Simulation summary

| crystal | symmetry | system | theory | density of states within about 0.2 eV of the Fermi level [states/eV per atom] |
|---|---|---|---|---|
| AgBaSi(11-20) surface | P63/mmc | 4.4 Å thin film | DFT-LDA | 1.165 |
| palladium phosphide sulfide(001) surface | P213 | 5.8 Å thin film | DFT-LDA | 0.404 |